## bare (100)-oriented germanium surface with asymmetric dimers in a primitive (2×2) pattern, Cl atom (bonded to Ge of the surface; one of 2 alike) of the adsorbed product of the step MoO2Cl* → MoO2* + Cl* (earlier: MoO2Cl2 dissociates at its bond to Cl), adsorbed at a surface density of 0.78 × 10¹⁴ per cm²
r²SCAN ΔSCF on r²SCAN+rVV10 geometries results
remark: not checked against measurements; the product may have lower forms
core-level Cl 2p3/2 binding-energy shift (relative to Cl bonded to Mo in gaseous MoO2Cl2): -3.47 eV
initial-state part of the Cl 2p3/2 shift (relative to Cl bonded to Mo in gaseous MoO2Cl2): -1.50 eV
final-state (screening) part of the Cl 2p3/2 shift (relative to Cl bonded to Mo in gaseous MoO2Cl2): -1.97 eV

## gas-phase proton-transfer reaction TiHI3 + H2 → TiH2I2 + HI
ωB97X-D3(BJ) results
Ti-H distance (new bond in the first product): 1.67 Å
Ti-H Mayer bond order (new bond in the first product): 0.98
Hirshfeld charge on the Ti in the first product: 0.34 e
H-I distance (new bond in the second product): 1.61 Å
H-I Mayer bond order (new bond in the second product): 0.99

## rutile TiO2 (P42/mnm), Co on Ti's site, charge 0, spin 1/2, about C1 symmetry, nucleus: O with 1 Co at 1.85 Å and 2 Ti at 1.96 to 2.06 Å, 1.85 Å from the atom with the most spin
HSE results
remark: a lower, rearranged state exists
principal ¹⁷O hyperfine value (smallest in size): 5.33 MHz
principal ¹⁷O hyperfine value (middle in size): 22.3 MHz
principal ¹⁷O hyperfine value (largest in size): -30.5 MHz
core-polarization part of the isotropic ¹⁷O hyperfine coupling: 4.13 MHz

## cyclo-CH2CH2CHCHCH2CHCHCH adsorbed on Rh(100)
optB88-vdW//rev-vdW-DF2 results
remark: the same calculation in rev-vdW-DF2 missed its lab check; some starts fell apart, so it may be short-lived
formation energy (against CH4(g) and H2(g)): 5.84 eV

## a shorted capacitor of tetragonal (P4mm) PbTiO3 (001) on SrO-ended SrRuO3(001) and under Ag(001), 17 cation planes thick, ending in TiO2, cubic perovskite SrRuO3 and fcc Ag strained to fit the film, abrupt single-domain model, polarized away from the top interface, at the interface that the polarization points away from
r²SCAN+rVV10 results
remark: not checked against measurements; the top electrode is strained by up to 5.0%
areal density of contacts from the film's O to the electrode's Ag: 13.3 per nm²
shortest length of contacts from the film's O to the electrode's Ag: 2.26 Å
mean length of contacts from the film's O to the electrode's Ag: 2.27 Å
areal density of contacts from the film's Ti to the electrode's Ag: 26.6 per nm²
shortest length of contacts from the film's Ti to the electrode's Ag: 3.22 Å
mean length of contacts from the film's Ti to the electrode's Ag: 3.22 Å

## OH-functionalized amorphous SiO2 (4.1 groups/nm²), reaction O-Si(NCO)3* + H2O → O-Si(NCO)2(OH)* + HNCO (co-reactant's ligand exchange; following O-H* + Si(NCO)4 → O-Si(NCO)3* + HNCO; the grafted Si is bonded to one O of the surface), 1.45 nm² surface cell
r²SCAN+rVV10 results
remark: this method missed its lab check on barriers; a higher saddle may lie on the way; one patch of a glass that a learned potential made
activation barrier (from the adsorbed state): 0.80 eV
transition-state energy (relative to the separated reactants): 0.23 eV
reverse barrier (from the adsorbed products): 1.17 eV

## the reaction COOH* → CO* + OH* on Ir(100)
harmonic transition-state theory on r²SCAN+rVV10//rev-vdW-DF2 results
remark: the same calculation in rev-vdW-DF2 missed its lab check on barriers
log10 of the forward rate constant in s⁻¹ (200 °C): 7.6
log10 of the forward rate constant in s⁻¹ (300 °C): 8.7
log10 of the forward rate constant in s⁻¹ (400 °C): 9.4
log10 of the backward rate constant in s⁻¹ (300 °C, per site at unit coverages): 0.8

## (10-10) surface of GaN, capped with one NH2 per top-layer Ga and one H per top-layer N, after uptake of 2.0 HF per nm², surface unit cell of 0.99 nm²
r²SCAN+rVV10 results
mean Bader charge (added H bonded to 1 N): 0.34 e
mean H-N bond length (added H bonded to 1 N): 1.015 Å

## surface reaction Ni(CH2CHCH)* ⟶ Ni* + CH2CHCH* over mixed Al–Ni-terminated NiAl (110) bearing 6.4 Al(CH3) per nm² of precoverage, 0.94 nm² surface supercell
rev-vdW-DF2 results
remark: the layer rearranges into a higher form than its reference, and a lower one may exist
Ni-C distance in the transition state (breaking bond): 3.19 Å
magnitude of the transition state's imaginary frequency (rigid slab): 38 cm-1
net Bader charge on the adsorbate in the transition state: -2.33 e
zero-point correction to the forward barrier: -0.01 eV

## gas-phase dissociative electron attachment e⁻ + YCp2Br → YCp2 + Br⁻
ωB97M-V//ωB97X-D3(BJ) results
remark: not checked against measurements
thermochemical threshold energy at 0 K: 1.69 eV

## TiO2:Y (rutile, 2 Y_Ti + 1 V_O in 8 f.u.), lowest-energy arrangement considered, (101) film with in-plane lattice parameters fixed to those of SnO2, SG P1, axes as in ideal rutile
GGA-PBEsol results
remark: not checked against measurements; the film keeps a shear from its dopants' order; undoped rutile TiO2 comes out much too soft; includes local shifts around the defects
ionic polarization from formal charges: 9.8 μC/cm²

## amorphous Si2N2O with 1.7 NH2, 3.4 OH and 3.4 NH per nm², C atom (bonded to 3 H and Al; one of 2 alike) of intact adsorbed AlMe2Cl, coverage 0.85 per nm²
r²SCAN ΔSCF on r²SCAN+rVV10 geometries results
remark: not checked against measurements; one small patch, and a learned potential made the glass; the surface is metastable, as it has a lower form
core-level C 1s binding-energy shift (relative to C bonded to 3 H and Al in gaseous AlMe2Cl): -1.96 eV
initial-state part of the C 1s shift (relative to C bonded to 3 H and Al in gaseous AlMe2Cl): -0.99 eV
final-state (screening) part of the C 1s shift (relative to C bonded to 3 H and Al in gaseous AlMe2Cl): -0.97 eV

## initially bare Nb(110), after adsorbing 4.3 S per nm², 0.92 nm² cell
r²SCAN+rVV10 results
remark: from a provisional projection
mean S-Nb ICOHP (added S bonded to 4 Nb): -2.77 eV
mean S-Nb bond order ICOBI (added S bonded to 4 Nb): 0.48

## reaction SiHCl3* → SiHCl2* + Cl* on Ru/Si-terminated CsCl-type RuSi(110) with 6.2 CO per nm² preadsorbed, 0.97 nm² surface supercell
harmonic transition-state theory on RPBE//rev-vdW-DF2 results
remark: DFT didn't follow the whole path; the reactant is unbound in this method, so this means little
log10 of the forward rate constant in s⁻¹ (200 °C): -10.9
log10 of the forward rate constant in s⁻¹ (300 °C): -7.0
log10 of the forward rate constant in s⁻¹ (400 °C): -4.3

## rock-salt MgO, point defect Zr(Mg), total magnetic moment 0 μB for q = +2 and 1 μB for q = +1
HSE results
mass-weighted displacement ΔQ between the charge states (+2/+1): 1.11 amu^½ Å
largest displacement of an atom between the charge states (+2/+1): 0.11 Å

## NbSi2 (P6222), H hopping between interstitial positions, excluding tunneling effects, slowest principal axis of D, parallel to the (001) plane
r²SCAN+rVV10 + harmonic transition-state theory on rescaled r²SCAN geometries and vibrations results
remark: not checked against measurements
log10 of the diffusivity in m²/s (100 °C): -13.1
log10 of the diffusivity in m²/s (400 °C): -10.1
log10 of the diffusivity in m²/s (800 °C): -8.7
activation energy of diffusion (Arrhenius slope at 400 °C): 0.49 eV
log10 of the diffusion prefactor D0 in m²/s (400 °C): -6.4

## In2O3 (amorphous), In atom (bonded to 6 O; 3.20 Å from the defect) at interstitial H (charge +1; as a hydroxyl; nearest metals In at 2.6 Å, In at 2.6 Å, In at 2.6 Å, In at 2.7 Å and In at 2.8 Å)
LAK on r²SCAN geometries results
remark: such values missed their lab check, which had only other elements; a learned potential made the glass
quadrupole coupling C_Q of ¹¹⁵In: 192 MHz

## amorphous Ga-Zn oxide (Ga:Zn = 2:1), Zn atom (neighbours O at 1.93, 1.95 and 1.96 Å; nearest metal Zn at 2.86 Å; 1.76 Å from the defect) at an O vacancy (charge +1; the missing O was bonded to 2 Ga and 2 Zn; nearest metals Zn at 1.8 Å, Zn at 1.8 Å, Ga at 2.1 Å, Ga at 2.4 Å and Ga at 3.5 Å)
LAK on r²SCAN geometries results
remark: a learned potential made the glass; this form is never the stable one in HSE06
net s spin on the atom (in its PAW sphere): 0.020 electrons
net p spin on the atom (in its PAW sphere): 0.024 electrons
net d spin on the atom (in its PAW sphere): 0.015 electrons

## amorphous phase of Nb2O5, reaction Nb-O + H2S → Nb-SH + H-O of one molecule with one Nb-O bond, for one representative 2.01 Å Nb–O bond, attacked Nb coordinated by 5 O, leaving O by 2 Nb, Nb–O–Nb angle 141°
transition-state theory on r²SCAN+rVV10 results
remark: not checked against measurements; a learned potential made the glass; other bonds change too; includes the molecule's move from another atom, where it may react more easily; the attacked bond doesn't fully break; no tunnelling or back reaction
log10 of the prefactor in s⁻¹ (including the zero-point term, 25 °C): 14.1
log10 of the prefactor in s⁻¹ (including the zero-point term, 400 °C): 13.4
log10 of the prefactor in s⁻¹ (including the zero-point term, 900 °C): 13.2

## hydroxylated monoclinic ZrO2(-111), with 4.5 bridging OH per nm², C atom (bonded to H and 2 C; one of 4 alike) of intact adsorbed MgCp2, coverage 0.75 per nm²
HSE06 ΔSCF on r²SCAN+rVV10 geometries results
remark: its lab check passed, but had no case like this; partly dissociated, with a bond stretched by over 18%; a bond of the surface opens
core-level C 1s binding energy (from the vacuum level of the adsorbate-free surface, calibrated to one measured line): 287.91 eV

## gaseous InMe(AsH3), name: (arsine)(methyl)indium
binary-encounter-Bethe (BEB) theory on Hartree-Fock orbitals with an ωB97M-V threshold results
remark: this method missed its lab check
peak total electron-impact ionization cross section: 13.1 Å²

## monoclinic HfO2(001) film with Ti3AlC(001) top and bottom electrodes, N on O's site (1.7 Å into the monoclinic HfO2(001) from the electrode's outer plane; nearest its centre are N at 0.0 Å, Al at 1.9 Å and Hf at 2.0 Å) in a stack
PBEsol on r²SCAN geometries results
remark: atoms' shifts narrowly missed their lab check; one small model of the interface; atoms move off their sites; the stack's own moments are left out
initial-state O 1s binding-energy shift caused by the defect (one atom 3.7 Å from the defect's centre): -0.05 eV
initial-state Al 2p binding-energy shift caused by the defect (one atom 3.7 Å from the defect's centre): 0.06 eV
initial-state Ti 2p binding-energy shift caused by the defect (one atom 3.9 Å from the defect's centre): 0.00 eV

## the second intermediate in the aqueous oxidation of the Si-Ge bond of Si(OH)3-GeH3 (a cluster model of SiGe) by H2O2 with F⁻, 3 further explicit waters, etchant at 1 mol/L, its parts already together, multistep oxidation; at this point: with the bond broken and a new group on the center
ωB97M-V/SMD//B3LYP-D4 results
intrinsic atomic orbital charge on the central Si: 2.00 e
intrinsic atomic orbital charge on the leaving Ge: -0.36 e
Si-F Wiberg bond order (new bond): 0.61

## silver diffusing through bulk copper
GGA-PBEsol results
remark: the same calculation in r2SCAN missed its lab check
energy of the substitutional Ag above the most stable state of Ag there: 0.00 eV
energy of the pair of substitutional Ag and a vacancy on Cu sites above the most stable state of Ag there: 1.11 eV

## BP (F-43m), interstitial Cu atom at a coherent twin interface on the (111) plane, rotation twin, charge state +1, relative to its most stable bulk site on the lower-energy side of the polar boundary
r²SCAN (VASP) results
remark: not checked against measurements; uncertain by about 0.005 eV from the potential step across the fault
site energy (4.9 Å from the fault's middle towards the anion face, beside 4 P and 6 B): 0.813 eV
site energy (7.5 Å from the fault's middle towards the anion face, beside 4 P and 6 B): 0.815 eV
site energy (8.2 Å from the fault's middle towards the anion face, beside 4 B): 0.001 eV

## rutile GeO2 (P42/mnm), point defect Cu(Ge), charge +1, spin 2, about C2v symmetry, nucleus: O with 3 Ge at 1.87 to 1.90 Å, 4.34 Å from the atom with the most spin, mean of 2 alike
HSE results
principal ¹⁷O hyperfine value (smallest in size): -0.77 MHz
principal ¹⁷O hyperfine value (middle in size): -0.80 MHz
principal ¹⁷O hyperfine value (largest in size): -3.32 MHz
core-polarization part of the isotropic ¹⁷O hyperfine coupling: 0.62 MHz

## TiN (Fm-3m), freestanding 1.06 nm thick membrane with (100) surface orientation, made, 5-atomic-layer slab, ordered O adsorption on the top side at a coverage of 5.6 × 10¹⁴ atoms/cm²
r²SCAN results
remark: partly reconstructed from the ideal cut
relaxed interlayer spacing (layers 1 and 2 from the top): 2.222 Å
relaxed interlayer spacing (layers 2 and 3 from the top): 2.146 Å
relaxed interlayer spacing (layers 3 and 4 from the top): 2.136 Å

## amorphous HfO2 surface with OH at an areal density of 6.7 nm⁻², Si atom (bonded to 3 H and N) of intact adsorbed SiH3(NMe2), adsorbed at a surface density of 0.84 × 10¹⁴ per cm²
r²SCAN on r²SCAN+rVV10 geometries results
remark: one small patch, and a learned potential made the glass
Bader charge of Si (ground state): 2.72 e
Bader charge of Si (with the core hole, counting its charge): 1.95 e
adsorbate's gain of Bader electrons with the core hole (which overstates the charge transfer): 0.14

## amorphous phase of GeSe2, one Xe atom, energetically preferred site in one glass model, centered 3.31 Å from the nearest atom of the unperturbed network, closest approach Xe–Se at 3.61 Å, guest at rest
r²SCAN+rVV10 results
remark: a learned potential made the glass
Bader charge of Xe: 0.00 e
largest displacement of an atom of the glass: 0.35 Å
strain energy of the glass: 0.12 eV

## clean wurtzite ZnO(10-10) surface, reaction Ta(NMe2)5 → Ta(NMe2)4* + NMe2* (dissociative adsorption), surface cell area 1.34 nm²
rev-vdW-DF2//r²SCAN+rVV10 results
remark: not checked against measurements; a structure isn't fully relaxed; charge probably enters the slab's conduction band, so it's sensitive to the k-mesh and method
reaction energy (from the separated reactants to the product, at the best site found): -2.52 eV

## Ga DB backed by three N atoms near the interface of SiO2 with the polar faces of Al0.25Ga0.75N, 0.6 Å into the Al0.25Ga0.75N from interface 1, the metal face, (0001), of Al0.25Ga0.75N against SiO2, total charge 0, reaction: among the atoms of Ga-Cl + H2O, a step that breaks Al-Cl and forms Al-O
r²SCAN + transition-state theory with a kT/h prefactor results
remark: one path at one site in one model; a more direct path may be much lower; may include a change elsewhere in the stack; the reactants have a lower arrangement; not checked against measurements
log10 of the forward rate per second (at 125 °C): 8.1
log10 of the forward rate per second (at 400 °C): 10.3

## Co (Fm-3m), pair of Ti atoms, each substituting for Co,, 108-site cell, d = 3.44 Å (sites 3.51 Å apart), 4 host neighbours in common, FM-aligned moments
r²SCAN results
magnetic moment of Ti: 0.70 μB